Computed values

[DFT-PBEsol] a stack of amorphous ZrO2 between TiN(001) electrodes with 5.2 more O per nm², interface 2 (remark: one small model of the interface; the same calculation in HSE06 failed its lab check): electron barrier from the Fermi level to the oxide's CBM = 1.40 eV
[DFT-HSE06] Mo(110)/a-SiO2/Mo(110) stack with 1.8 additional O atoms per nm², the stack's interface 1 (remark: one small model of the interface; this method failed its lab check): electron barrier from the Fermi level to the oxide's CBM = 3.04 eV